Relaxed structures from a DFT study of a Ge dangling bond (backed by two Ge and one O) near the interface of Al2O3 on Ge(001)

They can include metastable forms and reference structures, such as a clean host or a free molecule. Learned potentials proposed many of the starting structures, and made any amorphous part.

A reaction's end (Al52Ge96H4O90), relaxed in r2SCAN:
242
Lattice="11.3521 0 0 0 11.3521 0 0.9681 0.4424 29.8057" pbc="T T T"
O 8.531 8.732 0.085
Ge 5.134 10.522 0.093
Ge 4.418 4.22 0.488
Ge 2.145 1.949 0.62
Ge 7.523 1.435 0.654
Ge 10.623 4.889 0.754
Ge 1.104 6.561 0.807
Ge 7.446 7.459 0.872
Ge 9.876 9.687 0.901
Ge 3.513 0.267 1.896
Ge 5.995 2.917 1.919
Ge 0.335 3.043 1.938
Ge 3.116 5.763 1.954
Ge 5.828 8.886 1.968
Ge 8.866 5.867 2.111
Ge 0.263 8.485 2.11
Ge 8.786 0.078 2.188
Ge 1.794 10.174 3.228
Ge 4.512 7.291 3.328
Ge 10.298 1.572 3.393
Ge 7.356 4.412 3.368
Ge 4.654 1.608 3.535
Ge 1.786 4.337 3.473
Ge 10.206 7.233 3.643
Ge 7.36 10.008 3.552
Ge 0.374 0.152 4.786
Ge 8.813 2.985 4.791
Ge 5.95 5.864 4.78
Ge 3.102 8.7 4.761
Ge 6.015 0.146 4.927
Ge 3.188 2.98 4.921
Ge 0.344 5.764 4.89
Ge 8.802 8.669 4.99
Ge 4.538 10.066 6.247
Ge 1.751 1.542 6.288
Ge 7.439 1.578 6.294
Ge 10.235 4.372 6.261
Ge 4.581 4.452 6.275
Ge 7.364 7.213 6.303
Ge 1.724 7.268 6.25
Ge 10.278 10.125 6.273
Ge 3.158 0.118 7.695
Ge 8.859 0.17 7.708
Ge 0.296 2.964 7.68
Ge 5.993 3.006 7.681
Ge 8.822 5.795 7.68
Ge 3.148 5.856 7.678
Ge 0.298 8.662 7.683
Ge 5.951 8.664 7.683
Ge 4.575 1.561 9.104
Ge 10.257 1.576 9.136
Ge 1.718 4.411 9.089
Ge 7.425 4.389 9.106
Ge 10.221 7.233 9.112
Ge 4.55 7.258 9.107
Ge 1.721 10.069 9.09
Ge 7.397 10.084 9.094
Ge 6.017 0.171 10.541
Ge 3.102 2.946 10.509
Ge 8.818 2.974 10.542
Ge 6 5.834 10.466
Ge 11.658 5.821 10.539
Ge 3.113 8.656 10.504
Ge 8.793 8.654 10.53
Ge 11.688 11.499 10.504
Ge 4.571 4.402 11.816
Ge 4.52 10.091 11.876
Ge 10.237 10.121 11.882
Ge 1.696 1.53 12.005
Ge 7.445 1.57 12.015
Ge 10.261 4.356 11.953
Ge 7.357 7.221 11.956
Ge 1.706 7.28 11.969
Ge 3.181 5.784 13.248
Ge 5.939 3.047 13.305
Ge 8.832 5.786 13.324
Ge 5.875 8.676 13.302
Ge 11.627 8.771 13.348
Ge 3.147 11.44 13.393
Ge 8.957 11.519 13.414
Ge 11.558 2.869 13.457
Ge 1.809 4.318 14.632
Ge 7.361 10.095 14.601
Ge 4.656 1.498 14.725
Ge 4.474 7.215 14.748
Ge 10.196 7.312 14.682
Ge 7.453 4.329 14.772
Ge 1.643 10.16 14.912
Ge 10.126 1.632 15.149
Ge 11.766 5.882 15.822
Ge 6.455 0.498 15.977
Ge 6.256 6.061 15.979
Ge 8.559 8.578 16.025
Ge 3.108 2.795 16.096
Ge 2.772 8.363 16.148
Ge 7.93 2.48 16.369
Ge 0.564 0.437 16.56
O 7.462 7.241 16.672
O 1.49 7.06 16.825
H 11.041 5.188 16.989
O 1.765 1.91 17.082
O 6.366 3.137 17.375
O 9.097 9.5 17.382
H 5.951 11.52 17.37
O 3.567 9.126 17.47
O 3.574 3.552 17.642
O 5.767 5.848 17.71
O 8.693 2.322 18.058
O 11.708 10.993 18.08
O 6.468 9.152 18.191
Al 5.238 4.224 18.387
Al 6.593 7.344 18.53
Al 1.83 3.14 18.559
Al 0.979 6.751 18.581
Al 4.775 9.172 18.681
O 1.672 5.081 18.807
Al 7.034 2.409 18.975
O 11.398 3.05 18.976
Al 8.334 9.368 18.982
O 5.755 1.282 19.229
O 1.257 8.314 19.2
O 10.737 6.2 19.327
O 8.127 7.571 19.385
Al 11.684 9.77 19.373
Al 9.853 2.213 19.526
O 5.051 7.671 19.567
O 6.602 3.954 19.729
O 4.353 4.767 19.824
O 10.048 9.159 19.835
O 4.442 10.388 19.921
Al 11.186 4.57 20.027
O 7.686 10.648 20.046
O 2.479 3 20.215
Al 6.004 11.291 20.216
O 8.089 1.879 20.346
Al 2.695 4.914 20.326
Al 9.768 7.428 20.319
O 10.242 0.686 20.542
O 9.755 3.728 20.68
O 1.342 10.688 20.691
Al 5.608 4.413 21.13
O 2.942 6.562 21.078
Al 3.079 10.464 21.077
O 1.044 4.956 21.283
Al 4.512 7.481 21.25
Al 8.528 11.656 21.343
Al 11.596 0.43 21.636
Al 8.392 3.109 21.603
O 5.635 6.11 21.699
O 11.149 7.372 21.718
O 8.755 6.959 21.809
Al 2.709 2.376 21.858
Al 1.38 6.609 21.917
O 3.428 0.639 22.014
O 3.497 8.975 21.991
O 6.242 11.509 21.995
O 4.558 3.279 22.058
O 6.224 8.498 22.115
O 0.944 1.886 22.305
O 7.248 4.195 22.347
Al 7.054 6.963 22.281
O 8.797 1.658 22.575
O 8.475 10.328 22.676
Al 10.014 7.087 23.046
Al 4.885 0.589 23.062
Al 6.739 9.86 23.108
O 11.232 10.876 23.138
O 2.558 3.237 23.482
O 1.702 6.704 23.583
Al 3.839 9.045 23.742
Al 4.279 3.447 23.804
O 5.088 10.364 23.871
Al 0.871 2.689 24.019
O 7.378 6.424 23.953
Al 9.724 10.235 23.972
Al 7.097 4.566 24.104
O 10.366 5.765 24.217
O 9.966 8.436 24.178
O 4.81 1.817 24.317
Al 8.847 1.816 24.288
O 10.279 2.878 24.424
O 4.421 7.584 24.39
O 5.288 4.755 24.527
Al 1.016 10.892 24.523
O 7.358 2.742 24.592
O 2.563 10.013 24.604
Al 12.113 5.905 24.705
O 7.123 9.109 24.842
O 1.301 1.217 25.012
O 9.002 11.552 25.012
O 0.869 4.223 25.17
Al 9.923 4.385 25.389
Al 4.89 6.322 25.436
Al 7.63 7.453 25.371
O 11.202 10.045 25.569
O 8.148 4.7 25.678
Al 10.687 8.227 25.932
Al 5.166 1.466 26.058
O 11.982 6.945 26.135
O 6.558 11.716 26.21
Al 7.297 3.232 26.349
Al 6.415 9.957 26.282
Al 3.218 10.138 26.317
O 3.707 0.563 26.447
O 9.022 7.616 26.422
O 6.331 6.864 26.47
O 2.773 3.089 26.645
Al 2.108 1.442 26.672
O 3.764 5.877 26.734
O 5.644 2.973 26.83
Al 8.38 11.673 26.768
O 8.507 2.142 26.94
O 2.719 8.482 26.884
O 4.849 9.564 26.928
Al 0.915 3.83 26.952
O 10.457 4.036 27.04
O 1.672 10.973 27.203
Al 2.097 6.806 27.258
O 7.904 9.942 27.343
Al 11.241 10.54 27.411
O 11.957 2.147 27.471
Al 3.474 4.329 27.629
O 10.7 8.88 27.643
O 9.99 11.733 27.579
Al 10.154 2.268 27.767
O 1.775 5.074 27.869
Al 8.975 8.64 27.971
Al 6.423 6.789 28.28
Al 3.917 8.505 28.255
O 6.262 5.159 28.87
O 2.515 7.394 28.941
O 7.999 7.443 28.927
O 5.24 7.759 29.026
Al 2.058 11.113 28.951
O 2.635 1.355 29.087
H 11.01 5.075 29.184
O 3.349 9.961 29.26
O 11.769 10.715 29.295
O 9.691 2.613 29.443
O 3.966 3.774 29.378
H 4.198 10.471 29.391
O 7.429 0.779 29.525

A reaction's end (Al52Ge96H4O90), relaxed in r2SCAN:
242
Lattice="11.3521 0 0 0 11.3521 0 0.9681 0.4424 29.8057" pbc="T T T"
O 8.479 8.746 0.055
Ge 4.363 4.241 0.505
Ge 7.453 1.424 0.617
Ge 2.072 1.945 0.571
Ge 10.479 4.816 0.795
Ge 7.357 7.497 0.835
Ge 0.933 6.47 0.932
Ge 9.825 9.698 0.889
Ge 3.427 0.247 1.819
Ge 5.94 2.91 1.902
Ge 0.251 2.991 1.935
Ge 5.682 8.893 1.886
Ge 3.021 5.726 1.992
Ge 8.745 5.876 2.104
Ge 0.172 8.473 2.128
Ge 8.695 0.06 2.173
Ge 1.738 10.15 3.202
Ge 4.447 7.276 3.313
Ge 10.219 1.528 3.391
Ge 7.277 4.397 3.37
Ge 4.572 1.579 3.484
Ge 1.697 4.285 3.485
Ge 7.245 9.98 3.503
Ge 10.106 7.221 3.645
Ge 3.044 8.685 4.748
Ge 0.316 0.12 4.774
Ge 8.753 2.971 4.78
Ge 5.875 5.848 4.777
Ge 5.938 0.133 4.894
Ge 3.123 2.938 4.91
Ge 0.261 5.746 4.879
Ge 8.697 8.661 4.97
Ge 1.661 7.25 6.231
Ge 4.477 10.055 6.235
Ge 1.687 1.513 6.283
Ge 7.371 1.558 6.27
Ge 4.513 4.425 6.261
Ge 10.17 4.353 6.258
Ge 7.291 7.196 6.301
Ge 10.205 10.099 6.25
Ge 8.802 0.157 7.688
Ge 11.594 2.949 7.671
Ge 5.938 2.99 7.668
Ge 3.088 5.838 7.663
Ge 8.763 5.784 7.673
Ge 11.588 8.644 7.665
Ge 5.891 8.655 7.677
Ge 3.102 11.452 7.69
Ge 4.526 1.545 9.095
Ge 10.204 1.559 9.123
Ge 1.668 4.396 9.081
Ge 7.372 4.373 9.097
Ge 4.495 7.242 9.095
Ge 10.173 7.216 9.104
Ge 1.666 10.05 9.079
Ge 7.35 10.071 9.083
Ge 5.977 0.162 10.533
Ge 3.061 2.938 10.501
Ge 8.776 2.964 10.531
Ge 5.956 5.826 10.456
Ge 11.618 5.812 10.532
Ge 3.067 8.644 10.496
Ge 8.754 8.646 10.52
Ge 11.644 11.489 10.495
Ge 4.534 4.392 11.809
Ge 10.225 4.345 11.944
Ge 7.323 7.212 11.945
Ge 4.484 10.078 11.866
Ge 10.202 10.109 11.878
Ge 1.661 1.521 11.996
Ge 7.411 1.56 12.007
Ge 1.671 7.269 11.965
Ge 3.153 5.777 13.245
Ge 5.915 3.046 13.296
Ge 8.804 5.781 13.314
Ge 5.85 8.671 13.295
Ge 11.603 8.767 13.346
Ge 3.122 11.438 13.384
Ge 8.926 11.51 13.408
Ge 11.534 2.868 13.452
Ge 1.786 4.314 14.636
Ge 7.334 10.089 14.602
Ge 4.641 1.495 14.714
Ge 4.461 7.203 14.743
Ge 10.176 7.302 14.675
Ge 7.437 4.321 14.766
Ge 1.63 10.155 14.909
Ge 10.119 1.614 15.139
Ge 11.752 5.885 15.829
Ge 6.441 0.503 15.975
Ge 6.251 6.057 15.98
Ge 8.553 8.579 16.018
Ge 3.106 2.797 16.091
Ge 2.777 8.365 16.141
Ge 7.948 2.47 16.355
Ge 0.572 0.439 16.561
O 7.453 7.245 16.675
O 1.488 7.067 16.821
H 11.036 5.199 17.006
O 1.778 1.906 17.085
O 6.386 3.132 17.379
O 9.115 9.493 17.371
H 5.925 11.522 17.363
O 3.596 9.126 17.454
O 3.588 3.547 17.641
O 5.778 5.844 17.715
O 8.724 2.331 18.047
O 11.723 11.004 18.087
O 6.496 9.166 18.203
Al 5.262 4.218 18.389
Al 6.618 7.348 18.525
Al 1.868 3.141 18.566
Al 1.01 6.765 18.581
Al 4.796 9.177 18.674
O 1.703 5.094 18.814
Al 7.071 2.415 18.97
O 11.437 3.065 18.972
Al 8.362 9.371 18.977
O 5.791 1.294 19.249
O 1.296 8.328 19.199
O 10.771 6.215 19.33
O 8.153 7.576 19.39
Al 11.72 9.782 19.378
Al 9.895 2.231 19.515
O 5.072 7.674 19.558
O 6.638 3.957 19.729
O 4.384 4.759 19.831
O 10.081 9.169 19.829
O 4.473 10.39 19.921
Al 11.23 4.586 20.024
O 7.732 10.662 20.043
O 2.511 3.005 20.228
Al 6.043 11.287 20.21
O 8.142 1.886 20.334
Al 2.728 4.928 20.331
Al 9.805 7.441 20.32
O 10.306 0.706 20.548
O 9.793 3.747 20.669
O 1.387 10.698 20.697
Al 5.645 4.414 21.13
O 2.985 6.582 21.081
Al 3.122 10.475 21.09
Al 8.609 0.322 21.318
O 1.083 4.973 21.286
Al 4.559 7.497 21.25
Al 8.43 3.126 21.588
Al 11.656 0.444 21.655
O 5.668 6.115 21.697
O 11.198 7.392 21.715
O 8.805 6.984 21.821
Al 2.756 2.387 21.874
Al 1.425 6.623 21.921
O 3.474 0.638 22.045
O 3.551 9.004 22.028
O 6.263 11.477 21.999
O 4.606 3.275 22.07
O 6.259 8.496 22.07
O 0.999 1.894 22.335
O 7.285 4.212 22.33
Al 7.098 6.962 22.266
O 8.836 1.678 22.565
O 8.556 10.347 22.638
Al 6.812 9.866 23.019
Al 4.933 0.586 23.091
Al 10.076 7.117 23.052
O 11.314 10.893 23.166
O 2.604 3.259 23.493
O 1.753 6.719 23.585
Al 4.32 3.456 23.817
Al 3.887 9.074 23.779
O 7.406 6.422 23.938
O 5.186 10.365 23.93
Al 9.789 10.256 23.962
Al 0.936 2.694 24.06
Al 7.129 4.58 24.088
O 10.418 5.803 24.24
O 10.056 8.467 24.179
O 4.831 1.819 24.338
Al 8.893 1.845 24.278
O 10.325 2.904 24.432
O 4.461 7.625 24.446
O 5.32 4.773 24.531
O 7.397 2.774 24.571
Al 1.08 10.919 24.578
Al 0.817 5.936 24.724
O 7.251 9.071 24.717
O 2.628 10.006 24.699
O 9.054 11.575 24.99
O 1.37 1.234 25.075
O 0.92 4.25 25.18
Al 9.957 4.413 25.391
Al 7.682 7.417 25.37
Al 4.917 6.333 25.456
O 11.253 10.076 25.605
O 8.176 4.733 25.668
Al 10.742 8.265 25.946
Al 6.586 10.042 26.028
O 6.638 0.442 26.132
Al 5.189 1.491 26.079
O 12.083 7.013 26.139
Al 7.329 3.258 26.33
O 9.076 7.617 26.409
Al 3.244 10.141 26.427
O 3.765 0.556 26.534
O 6.349 6.902 26.466
O 2.815 3.082 26.656
O 3.79 5.875 26.746
Al 2.155 1.442 26.81
O 5.684 2.998 26.834
Al 8.442 11.722 26.754
O 8.556 2.184 26.908
O 5.064 9.715 26.873
Al 0.942 3.843 26.951
O 10.486 4.081 27.043
O 2.903 8.498 27.077
O 7.965 9.974 27.22
Al 2.159 6.799 27.288
O 1.712 10.953 27.268
O 11.961 2.18 27.488
Al 11.268 10.571 27.459
O 10.017 0.42 27.59
Al 3.502 4.326 27.636
O 10.714 8.906 27.661
H 5.254 10.168 27.74
Al 10.172 2.31 27.784
O 1.806 5.069 27.869
Al 8.976 8.664 27.945
Al 6.327 6.863 28.277
Al 3.627 8.477 28.737
O 6.157 5.232 28.876
O 7.919 7.51 28.88
O 2.591 1.378 28.999
O 2.317 7.307 29.047
O 5.149 7.813 29.061
Al 2.091 11.075 29.055
H 10.989 5.076 29.168
O 11.739 10.787 29.328
O 9.64 2.636 29.444
O 3.943 3.762 29.383
O 7.358 0.782 29.488
O 3.25 9.95 29.534
Ge 5.922 11.009 29.784

A reaction's end (Al52Ge96H4O90), relaxed in r2SCAN:
242
Lattice="11.3521 0 0 0 11.3521 0 0.9681 0.4424 29.8057" pbc="T T T"
O 8.518 8.746 0.082
Ge 4.349 4.22 0.531
Ge 7.478 1.433 0.618
Ge 2.086 1.924 0.573
Ge 10.624 4.903 0.728
Ge 1.129 6.56 0.804
Ge 7.446 7.487 0.907
Ge 9.878 9.716 0.881
Ge 3.465 0.252 1.833
Ge 5.982 2.922 1.906
Ge 0.298 3.031 1.913
Ge 3.075 5.742 2.037
Ge 5.757 8.9 1.961
Ge 8.871 5.869 2.104
Ge 0.264 8.493 2.068
Ge 8.746 0.079 2.164
Ge 1.794 10.155 3.2
Ge 10.271 1.556 3.375
Ge 7.353 4.408 3.357
Ge 4.521 7.269 3.356
Ge 4.626 1.584 3.487
Ge 1.739 4.29 3.491
Ge 7.334 9.997 3.531
Ge 10.217 7.238 3.621
Ge 0.365 0.136 4.76
Ge 8.802 2.974 4.782
Ge 5.95 5.839 4.791
Ge 3.094 8.688 4.756
Ge 5.991 0.138 4.903
Ge 3.176 2.945 4.91
Ge 0.324 5.755 4.889
Ge 8.791 8.659 4.965
Ge 1.714 7.256 6.244
Ge 4.525 10.06 6.239
Ge 1.734 1.521 6.279
Ge 7.419 1.566 6.277
Ge 4.568 4.425 6.266
Ge 10.216 4.363 6.258
Ge 7.361 7.205 6.297
Ge 10.265 10.115 6.254
Ge 8.847 0.161 7.692
Ge 0.285 2.955 7.67
Ge 5.981 2.989 7.677
Ge 3.14 5.841 7.668
Ge 8.811 5.788 7.68
Ge 0.284 8.652 7.671
Ge 5.944 8.658 7.673
Ge 3.144 11.458 7.691
Ge 4.564 1.548 9.101
Ge 10.244 1.567 9.125
Ge 1.709 4.4 9.082
Ge 7.412 4.378 9.101
Ge 4.543 7.247 9.096
Ge 10.214 7.224 9.109
Ge 1.708 10.056 9.084
Ge 7.39 10.076 9.086
Ge 6.01 0.161 10.537
Ge 3.094 2.938 10.505
Ge 8.81 2.966 10.535
Ge 5.992 5.827 10.461
Ge 11.653 5.813 10.534
Ge 3.105 8.646 10.497
Ge 8.786 8.648 10.525
Ge 11.678 11.492 10.497
Ge 4.563 4.396 11.813
Ge 10.254 4.349 11.948
Ge 4.513 10.082 11.871
Ge 10.23 10.115 11.88
Ge 1.688 1.524 12
Ge 7.438 1.563 12.011
Ge 7.351 7.215 11.951
Ge 1.701 7.272 11.965
Ge 3.175 5.778 13.248
Ge 5.934 3.043 13.302
Ge 8.827 5.781 13.32
Ge 5.871 8.671 13.299
Ge 11.624 8.767 13.345
Ge 3.142 11.435 13.388
Ge 8.95 11.514 13.412
Ge 11.553 2.865 13.455
Ge 1.803 4.315 14.633
Ge 7.354 10.092 14.601
Ge 4.651 1.495 14.722
Ge 4.471 7.21 14.747
Ge 10.192 7.308 14.68
Ge 7.45 4.325 14.771
Ge 1.64 10.157 14.911
Ge 10.123 1.627 15.148
Ge 11.763 5.882 15.824
Ge 6.449 0.496 15.978
Ge 6.256 6.06 15.98
Ge 8.557 8.578 16.024
Ge 3.107 2.794 16.096
Ge 2.773 8.362 16.147
Ge 7.93 2.475 16.37
Ge 0.565 0.437 16.562
O 7.461 7.241 16.673
O 1.488 7.061 16.825
H 11.04 5.19 16.994
O 1.767 1.909 17.084
O 6.37 3.136 17.377
O 9.1 9.498 17.381
H 5.941 11.517 17.369
O 3.574 9.124 17.467
O 3.576 3.551 17.642
O 5.768 5.849 17.712
O 8.698 2.322 18.06
O 11.711 10.996 18.084
O 6.473 9.155 18.194
Al 5.242 4.224 18.388
Al 6.597 7.346 18.531
Al 1.837 3.142 18.562
Al 0.985 6.756 18.583
Al 4.779 9.175 18.682
O 1.677 5.086 18.811
Al 7.042 2.413 18.979
O 11.406 3.055 18.976
Al 8.338 9.37 18.983
O 5.764 1.286 19.233
O 1.264 8.32 19.201
O 10.743 6.205 19.331
O 8.131 7.573 19.389
Al 11.69 9.775 19.379
Al 9.861 2.217 19.529
O 5.056 7.675 19.569
O 6.607 3.959 19.727
O 4.358 4.771 19.825
O 10.054 9.163 19.835
O 4.448 10.391 19.922
Al 11.195 4.575 20.029
O 7.695 10.652 20.048
O 2.484 3.004 20.22
Al 6.012 11.292 20.219
Al 2.701 4.92 20.33
Al 9.776 7.433 20.322
O 8.099 1.883 20.351
O 10.253 0.69 20.548
O 9.765 3.732 20.682
O 1.347 10.692 20.697
Al 5.617 4.42 21.128
O 2.951 6.568 21.085
Al 3.086 10.471 21.081
O 1.051 4.963 21.286
Al 4.52 7.49 21.255
Al 8.542 11.659 21.345
Al 11.605 0.434 21.649
Al 8.406 3.112 21.609
O 5.644 6.117 21.701
O 11.159 7.383 21.724
O 8.767 6.97 21.814
Al 2.714 2.38 21.864
Al 1.389 6.614 21.923
O 3.437 0.646 22.017
O 3.504 8.985 21.997
O 6.247 11.509 21.999
O 4.571 3.285 22.058
O 6.23 8.506 22.115
O 0.955 1.887 22.321
O 7.264 4.209 22.342
Al 7.064 6.972 22.277
O 8.81 1.659 22.579
O 8.487 10.331 22.677
Al 4.892 0.597 23.066
Al 10.027 7.099 23.052
Al 6.745 9.871 23.104
O 11.242 10.885 23.155
O 2.571 3.244 23.487
O 1.709 6.709 23.589
Al 3.839 9.061 23.75
Al 4.291 3.452 23.802
O 5.095 10.373 23.88
Al 0.89 2.688 24.042
O 7.385 6.438 23.954
Al 9.733 10.241 23.981
Al 7.109 4.577 24.096
O 10.371 5.775 24.224
O 9.965 8.441 24.194
O 4.822 1.826 24.32
Al 8.858 1.818 24.294
O 10.286 2.884 24.432
O 4.422 7.599 24.396
O 5.3 4.765 24.52
O 7.366 2.751 24.575
O 2.564 10.017 24.618
Al 1.021 10.912 24.55
Al 12.119 5.915 24.715
O 7.126 9.121 24.84
O 1.313 1.229 25.048
O 9.002 11.552 25.016
O 0.877 4.231 25.173
Al 9.926 4.393 25.389
Al 4.899 6.327 25.419
Al 7.661 7.479 25.359
O 11.207 10.056 25.587
O 8.146 4.708 25.678
Al 10.709 8.245 25.953
Al 5.163 1.476 26.063
O 12.002 6.958 26.143
O 6.557 11.723 26.212
Al 7.303 3.228 26.326
Al 6.396 9.967 26.272
Al 3.205 10.158 26.333
O 9.035 7.627 26.44
O 3.715 0.572 26.453
O 6.347 6.88 26.459
O 2.775 3.096 26.665
O 3.783 5.884 26.723
Al 2.118 1.444 26.756
O 5.657 2.983 26.829
Al 8.377 11.671 26.773
O 8.516 2.145 26.914
O 2.672 8.515 26.946
O 4.835 9.555 26.932
Al 0.912 3.839 26.952
O 10.452 4.06 27.042
O 1.687 10.978 27.223
Al 2.141 6.808 27.257
O 7.889 9.935 27.343
Al 11.262 10.566 27.445
O 11.936 2.166 27.476
Al 3.474 4.344 27.635
O 9.978 11.734 27.594
O 10.716 8.897 27.666
Al 10.146 2.278 27.766
O 1.776 5.088 27.858
Al 8.989 8.664 27.987
Al 6.497 6.764 28.225
Al 3.817 8.636 28.344
O 6.096 5.235 28.876
O 7.993 7.453 28.935
O 2.602 1.363 29.01
O 2.731 7.243 28.958
O 5.359 7.921 29.003
Al 2.137 11.047 28.998
H 11.002 5.085 29.162
H 5.842 8.71 29.324
O 11.778 10.775 29.302
O 9.652 2.637 29.431
O 3.933 3.77 29.392
O 3.31 9.908 29.411
O 7.376 0.798 29.489
Ge 5.948 11.037 29.786
